* La4Ir2Te (No. 166): r2SCAN+rVV10 colour CIELAB (L*) 64, colour CIELAB (a*) 5, colour CIELAB (b*) -10, colour CIELAB (C*) 11
* IrPt3 (No. 129): r2SCAN meta-GGA shear modulus 86.5 GPa, Young's modulus 236 GPa, Poisson ratio 0.37, density 21.5 g/cm³, hydrostatic bulk modulus 294 GPa, universal anisotropy index 0.24
* HPO3 (No. 14): r2SCAN+rVV10 nearest neighbours (H–O) 1.03 Å, nearest neighbours (P–O) 1.47 Å
* C12H19BO4 (No. 2): r2SCAN+rVV10 electron density of states mass 10 m_e, effective density of conduction states at 300 K 8.3e+20 per cm³, distance to the next conduction band 0.01 eV, hole mass 5.3 m_e, hole density of states mass 7.0 m_e, effective density of valence states at 300 K 4.7e+20 per cm³